DFT results

HSE06 run on Ti3NiPd2Ge3 [Amm2] finished: density of states N(E) averaged over approximately EF ± 0.4 eV = 0.364 states/eV per atom, arithmetic mean of the Voigt and Reuss shear moduli = 75.50 GPa, Hill-averaged Young's modulus = 197.2 GPa, ω_max(Γ) of the simulation cell = 286.6 cm-1, energy of mixing ΔE_mix (reference states: TiPdGe and TiNiGe, both in space group P-62m) = 1.618 meV per atom, polycrystalline Poisson's ratio ν (Hill average) = 0.306
AM05 run on WC-type VN finished: density of states N(E) averaged over approximately EF ± 0.4 eV = 0.236 states/eV per atom
PBEsol run on In2NSb [P3m1], on the lattice of In2NAs finished: density of states N(E) averaged over approximately EF ± 0.4 eV = 0.306 states/eV per atom
WC run on YHfIr2 [P4/mmm, no. 123] finished: density of states N(E) averaged over approximately EF ± 0.4 eV = 0.660 states/eV per atom